Simulation summary

| compound | system | method | remark | ⁶⁷Zn NMR quadrupolar coupling parameter C_Q [MHz] |
|---|---|---|---|---|
| low-density a-InGaZnO₄ (ρ = 4.75 g/cm³) | Zn atom (bonded to 4 O; 2.27 Å from the defect) at interstitial H (charge -1; as a hydroxyl; nearest metals Zn at 2.3 Å, Ga at 2.3 Å, In at 2.6 Å, In at 2.8 Å and In at 2.8 Å) | LAK on r2SCAN geometries | such values missed their lab check; a learned potential made the glass; it may ionize in a larger cell; metals trap two of the electrons, and in HSE06 such forms are almost never as stable as charge +1; includes a lasting rearrangement of the glass | 20.1 |